First-principles data

crystal & case & functional & remark & result \\
\hline
SiH$_3$Cl* → SiH$_2$Cl* + H* on Co/Si-terminated CoSi(100) with 3.2 Me-amd per nm² & 1.56 nm² cell, Me-amd: N,N'-dimethylacetamidinate & RPBE//rev-vdW-DF2 & the surface itself rearranges; the layer rearranges into a higher form than its reference, and a lower one may exist; it may split as it lands; the layer has a lower arrangement that the search missed; the reactant is unbound in this method, so this means little & E$_a$ from the adsorbed reactant 0.25 eV \\
AlF$_2$I* → AlF$_2$* + I* on the Al-terminated NiAl(100) surface & - & RPBE//rev-vdW-DF2 & - & E$_a$ from the adsorbed reactant 0.18 eV; energy of the activated complex relative to the reactant in the gas phase -1.94 eV \\
N$_2$H$_4$* → 2 NH$_2$* on Cl-precovered Ir(111) (7.8 Cl/nm²) & slab cell with a surface area of 1.03 nm² & optB88-vdW//rev-vdW-DF2 & the same calculation in rev-vdW-DF2 missed its lab check on clean surfaces' barriers; the layer rearranges into a higher form than its reference, and a lower one may exist; the search may have missed a lower arrangement of the layer; the saddle is mainly another motion than the bond's breaking & E$_a$ from the adsorbed reactant 1.07 eV; E$_a$ of the reverse step, with the products adsorbed apart as the reference 0.72 eV \\
the reaction Ru(CH2CHCH2)2(cod)* → Ru(CH2CHCH2)2* + cod* on Ru(0001) precovered with 1.9 CH2CHCH2 per nm² & 1.59 nm² cell, cod: 1,5-cyclooctadiene & optB88-vdW//rev-vdW-DF2 & the same calculation in rev-vdW-DF2 missed its lab check on clean surfaces' barriers; DFT didn't follow the whole path; the saddle is mainly another motion than the bond's breaking & E$_a$ from the adsorbed reactant 2.19 eV; energy of the activated complex relative to the reactant in the gas phase 0.83 eV \\
cyclo[CH(SiCl$_2$)CHCHCHCH]* -> (Cp)* + SiCl$_2$* on Si/Ti-terminated Ti$_5$Si$_3$(0001) & - & rev-vdW-DF2 & this method missed its lab check; the program warned about an electronic state; the saddle has no imaginary mode on a rigid slab; the barrier may be too low, as DFT didn't follow the whole path & E$_a$ from the adsorbed reactant 0.12 eV \\
reaction Ni(tmeda)(C2H5)Cl* → Ni(tmeda)(C2H4)Cl* + H* on Al-terminated Ni2Al3(10-11) & tmeda: tetramethylethylenediamine & r2SCAN+rVV10//rev-vdW-DF2 & the same calculation in rev-vdW-DF2 missed its lab check; a bond is so stretched that an adsorbate may be little more than its pieces; a pose with a barely broken bond is lower; further bonds break past the saddle & E$_a$ from the adsorbed reactant 1.50 eV \\
CH$_2$CH* → CH$_2$* + CH* on the Al/Cu-terminated θ-CuAl$_2$(101) surface & - & r2SCAN+rVV10//rev-vdW-DF2 & the same calculation in rev-vdW-DF2 missed its lab check; the barrier may be too low, as DFT didn't follow the whole path & E$_a$ from the adsorbed reactant 1.37 eV \\
dissociation of adsorbed H$_2$O$_2$ into adsorbed OOH and H on CO-precovered Rh(111) (9.9 CO per nm²) & slab cell with a surface area of 1.01 nm² & optB88-vdW//rev-vdW-DF2 & the same calculation in rev-vdW-DF2 missed its lab check on clean surfaces' barriers & E$_a$ from the adsorbed reactant 1.04 eV; energy of the activated complex relative to the reactant in the gas phase 0.29 eV \\
the reaction IrCl(CO)3* → Ir(CO)3* + Cl* on Si-terminated IrSi(011) (axes b < a < c) precovered with 19.1 Ir per nm² & 1.57 nm² cell & rev-vdW-DF2 & this method missed its lab check on clean surfaces' barriers; an adsorbed state may be short-lived; it may split as it lands & E$_a$ from the adsorbed reactant 0.12 eV \\
MoO$_2$Cl$_2$(ads) → MoOCl$_2$(ads) + O(ads) on MoSi$_2$(112) (tetragonal, Si termination, H precoverage 7.3 nm⁻²) & slab cell with a surface area of 1.24 nm² & RPBE//rev-vdW-DF2 & the surface itself rearranges; the layer rearranges into a higher form than its reference, and a lower one may exist; an adsorbed state may be short-lived; it may split as it lands & E$_a$ from the adsorbed reactant 0.66 eV \\
the reaction (CH3)3CNH2* → CH3C(CH2)(CH3)NH2* + H* on Mo(110) precovered with 2.3 (EtCp) per nm² & 1.75 nm² cell & rev-vdW-DF2 & this method missed its lab check on clean surfaces' barriers & E$_a$ from the adsorbed reactant 0.77 eV \\
NH$_2$NH* dissociation into NH$_2$* and NH* on Pt(111) & - & rev-vdW-DF2 & this method missed its lab check & E$_a$ from the adsorbed reactant 0.95 eV \\